Computed values

Crystal; Symmetry; Case; Method; Remark; Result
TaC; Fm-3m; Cl trapped at a vacancy of Ta, Cl next to 5 Ta and 9 C, host C displaced off the lattice sites, including the vacancy's formation, Cl taken from HCl with release of H2, removed Ta referred to the pure element; PBEsol on rescaled r2SCAN geometries; not checked against measurements; "solution energy (without zero-point energy) 7.95 eV; solution energy (with zero-point energy from r2SCAN) 7.96 eV"
(0001)-oriented α-Al2O3 with its surface hydroxylated to 15.3 bridging OH per nm²; -; "C atom (in C7H9Ru; bonded to H, 2 C and Ru; one of 4 alike) of the adsorbed product of the step O-H* + Ru(EtCp)2 → O-Ru(EtCp)* + EtCpH, coverage 0.73 per nm²"; HSE06 ΔSCF on r2SCAN+rVV10 geometries; "its lab check passed, but had no case like this; the product may have lower forms"; core-level C 1s binding energy (from the vacuum level of the adsorbate-free surface, calibrated to one measured line) 288.58 eV
gaseous Sn(OMe)3⁻; -; singlet, anion of: trimethoxotin; ωB97X-D3(BJ); -; "Hirshfeld charge on the Sn atom 0.26 e; Hirshfeld charge on each methoxo ligand -0.42 e"
wurtzite-structure AlN with 6.25% cation-site occupancy by silicon and 2.08% charge-compensating metal-site vacancies; -; stress-free, one quasi-random Al44Si3N48 cell, single domain; r2SCAN+rVV10; not checked against measurements; "piezoelectric constant e33 1.51 C/m²; piezoelectric constant e31 -0.58 C/m²; piezoelectric constant e15 -0.32 C/m²; piezoelectric constant e31,f of a clamped film -1.00 C/m²"
gas-phase reaction [GeBr2]2 → 2 GeBr2; -; -; ωB97M-V//PBE0-D3(BJ); not checked against measurements; "dissociation enthalpy at 298 K 77.5 kJ/mol; Gibbs energy of reaction at 298 K and 1 bar 26 kJ/mol; Gibbs energy of reaction at 500 K and 1 bar -11 kJ/mol; Gibbs energy of reaction at 700 K and 1 bar -49 kJ/mol"
surface reaction HCOOH_ads → CHOH_ads + O_ads on Ru(0001) with 5.9 × 10¹⁴ cm⁻² of preadsorbed CO; -; 1.02 nm² cell; optB88-vdW//rev-vdW-DF2; the same calculation in rev-vdW-DF2 missed its lab check on clean surfaces' barriers; "activation barrier from the adsorbed reactant 0.91 eV; energy of the transition state less that on the clean surface, both relative to the gas 0.21 eV"
isolated neutral Sb–Xe atom pair; -; lowest electronic state found, relative to the separate atoms; scalar-relativistic ωB97M-V; not checked against measurements; "interaction energy (1.4 Å apart) 72.50 eV; interaction energy (1.5 Å apart) 51.53 eV; interaction energy (1.6 Å apart) 36.69 eV; interaction energy (1.8 Å apart) 18.54 eV; interaction energy (2 Å apart) 9.375 eV; interaction energy (2.2 Å apart) 4.852 eV"
cubic Mo; Im-3m; Ge_Mo at the 1/2⟨111⟩ screw dislocation, Burgers vector 1/2⟨111⟩, line along ⟨111⟩, one defect per 8.1 Å of line; GGA-PBEsol; -; "distance from Ge to its nearest atom (in the bulk) 2.73 Å; Löwdin charge of Ge (in the bulk) -0.48 e"
H-terminated Si0.5Ge0.5(100)-(2×1) (one H per dimer atom); -; reaction Ge-H* + Hf(NMe2)4 → Ge-Hf(NMe2)3* + HNMe2 (Hf(NMe2)4 = tetrakis(dimethylamido)hafnium), 1.22 nm² cell, gas at 10 Pa; transition-state theory on optB88-vdW//r2SCAN+rVV10; "r2SCAN+rVV10 missed its lab check on sticking probabilities; one random arrangement of the alloy"; "log10 of the net rate per site in s⁻¹, ignoring competing reactions (150 °C) 3.4; log10 of the net rate per site in s⁻¹, ignoring competing reactions (250 °C) 2.3; log10 of the net rate per site in s⁻¹, ignoring competing reactions (350 °C) 1.6; log10 of the net rate per site in s⁻¹, ignoring competing reactions (450 °C) 1.1"
C substituting for Si close to the interface between SiO2 and 4H-SiC(1-100); -; 1.1 Å into the 4H-SiC from interface 1, at a site bonded to 3 C + 1 O; HSE; "one site in one model; a metastable level; includes a wider rearrangement of the stack; its rebonding leaves an atom further out short of a bond; this method missed its lab check"; "transition level above valence band of 4H-SiC (+2/+1) 0.19 eV; transition level below conduction band of 4H-SiC (+2/+1) 2.95 eV; transition level above valence band of amorphous SiO2 (+2/+1) 2.34 eV; transition level below conduction band of amorphous SiO2 (+2/+1) 5.13 eV"
OC(O)CC(O)CF2O adsorbed on Cu(111); -; -; optB88-vdW//rev-vdW-DF2; the same calculation in rev-vdW-DF2 missed its lab check; formation energy (against H2O(g), CH4(g), HF(g) and H2(g)) 8.35 eV
monoclinic ZnGaInO4; P2/m; F(i)-Sn(Ga) pair, Ga and Zn ordered in rows, charge 0, atom: O with 1 Ga at 1.91 Å, 2 Zn at 2.04 to 2.05 Å and 1 Sn at 2.14 Å, 2.1 Å from the defect; HSE06 ΔSCF on r2SCAN geometries; such values missed their lab check; "core-level O 1s binding-energy shift (relative to the same site in the perfect crystal) 0.43 eV; core-level O 1s binding-energy shift (relative to the mean over O's sites in the perfect crystal) 0.49 eV"